* Ga6Te3Se2S, sheet: DFT-r2SCAN highest zone-centre vibration of the computed cell 300.6 cm⁻¹
* Ge3Se4Sn (space group Pm-3m): DFT-r2SCAN highest zone-centre vibration of the computed cell 126.0 cm⁻¹